DFT results

At the r2SCAN level, anatase TiO2 (I41/amd) with Zr/(Zr+Ti) = 3.12% (9.1×10²⁰ cm⁻³) (regularly spaced neutral dopants, constrained to the pristine r2SCAN cell, no SO coupling) (remark: not checked against measurements) shows a folding-corrected conduction band slope dE/dk relative to the undoped band's, at the energy one electron per dopant would fill up to of 1, a spectral weight retained by the unfolded CB at the energy that one electron per dopant would fill it to of 96 %, a zirconium admixture in the conduction band at the level reached if each dopant gave one electron of 0.5 % and a pre-doping CB weight on the replaced atom at EF for 1 e⁻ per dopant of 3.0 %.
According to LAK on r2SCAN geometries, crystalline Si3Ge (P-4m2) with 1.9×10²⁰ cm⁻³ of B impurities at 0.521% Si-site occupancy (ordered alloy, periodic neutral dopants, site beside 4 Si, r2SCAN lattice of the undoped material, site symmetry -42m, SOC not included) (remark: not checked against measurements; another form is close in energy, and other methods may prefer it) has a zone-folding-corrected Fermi velocity ratio vF(doped)/vF(undoped band) of 1, an unfolded spectral weight at the Fermi level of 95 %, a B character of the band at the Fermi surface of 0.9 % and a pre-doping band weight on the replaced atom at EF of 0.3 %.
At the r2SCAN level, InGaZnO4 (R3m) with Lu on 11.1% of the Zn sites (1.4×10²¹ cm⁻³) (crystal with Ga and Zn in separate layers, periodic array of neutral dopants, at the undoped r2SCAN lattice, no spin-orbit coupling) (remark: not checked against measurements) shows a zone-folding-corrected Fermi velocity ratio vF(doped)/vF(undoped band) of 1, an unfolded spectral weight at the Fermi level of 99 %, a Lu character of the band at the Fermi surface of 1.0 % and a pre-doping band weight on the replaced atom at EF of 0.8 %.
At the HSE06 on r2SCAN geometries level, cubic SrTiO3 (Pm-3m) with Nb on 6.25% of the Ti sites (1.0×10²¹ cm⁻³) (periodic array of neutral dopants, at the undoped r2SCAN lattice, no spin-orbit coupling) (remark: not checked against measurements; forms that distort the whole host were lower) shows a zone-folding-corrected Fermi velocity ratio vF(doped)/vF(undoped band) of 1.05, an unfolded spectral weight at the Fermi level of 96 %, a Nb character of the band at the Fermi surface of 5.7 % and a pre-doping band weight on the replaced atom at EF of 6.1 %.
According to HSE06 on r2SCAN geometries, α-Ga2O3 (R-3c) with W on 6.25% of the Ga sites (2.6×10²¹ cm⁻³) (periodic array of neutral dopants, at the undoped r2SCAN lattice, no spin-orbit coupling) (remark: not checked against measurements) has a folding-corrected conduction band slope dE/dk relative to the undoped band's, at the energy one electron per dopant would fill up to of 0.98, a spectral weight retained by the unfolded CB at the energy that one electron per dopant would fill it to of 93 %, a tungsten admixture in the conduction band at the level reached if each dopant gave one electron of 2.8 % and a pre-doping CB weight on the replaced atom at EF for 1 e⁻ per dopant of 3.2 %.
According to TASK on r2SCAN geometries, Zn2SnO4 (P4122) with 3.12% of the Zn atoms replaced by Ti (7.7×10²⁰ cm⁻³) (dopants: neutral and periodic, site neighbors: 6 O, lattice: undoped r2SCAN, SOC: off) (remark: not checked against measurements) has a zone-folding-corrected Fermi velocity ratio vF(doped)/vF(undoped band) of 0.98, an unfolded spectral weight at the Fermi level of 98 %, a Ti character of the band at the Fermi surface of 1.5 % and a pre-doping band weight on the replaced atom at EF of 0.5 %.
According to TASK on r2SCAN geometries, InSb (F-43m) with Te on 6.25% of the Sb sites (9.0×10²⁰ cm⁻³) (periodic array of neutral dopants, at the undoped r2SCAN+rVV10 lattice, no spin-orbit coupling) (remark: not checked against measurements) has a zone-folding-corrected Fermi velocity ratio vF(doped)/vF(undoped band) of 0.97, an unfolded spectral weight at the Fermi level of 95 %, a Te character of the band at the Fermi surface of 4.4 % and a pre-doping band weight on the replaced atom at EF of 3.3 %.
According to HSE06 on r2SCAN geometries, InSb (F-43m) with Sn on 3.12% of the In sites (4.5×10²⁰ cm⁻³) (periodic array of neutral dopants, at the undoped r2SCAN+rVV10 lattice, no spin-orbit coupling) (remark: not checked against measurements) has a zone-folding-corrected Fermi velocity ratio vF(doped)/vF(undoped band) of 1.08, an unfolded spectral weight at the Fermi level of 95 %, a Sn character of the band at the Fermi surface of 8.5 % and a pre-doping band weight on the replaced atom at EF of 1.7 %.
At the r2SCAN level, Se-site-doped ZnSe (F-43m) with 6.9×10²⁰ P atoms per cm³ (3.12% of that sublattice) (regularly spaced neutral dopants, constrained to the pristine r2SCAN cell, no SO coupling) (remark: not checked against measurements) shows a zone-folding-corrected Fermi velocity ratio vF(doped)/vF(undoped band) of 0.98, an unfolded spectral weight at the Fermi level of 78 %, a P character of the band at the Fermi surface of 11 % and a pre-doping band weight on the replaced atom at EF of 2.4 %.
At the TASK on r2SCAN geometries level, 3C-SiC (space group F-43m) doped with 1.5×10²¹ cm⁻³ Be occupying 3.12% of the Si sites (periodic impurity array (q = 0), undoped r2SCAN latt. params., site sym. 3m, w/o SOC) (remark: not checked against measurements; another form is close in energy, and other methods may prefer it; its carriers are neither clearly free nor bound) shows a ratio of doped to undoped valence-band velocity, folding-corrected, at the level for one hole per dopant of 0.95, a spectral weight retained by the unfolded valence band at the level one hole per dopant would reach of 80 %, a percentage of valence-band character on Be at the hole Fermi level for one hole per dopant of 4.1 % and a valence-band projection onto the replaced host atom prior to doping, at the Fermi level of one hole per dopant of 0.8 %.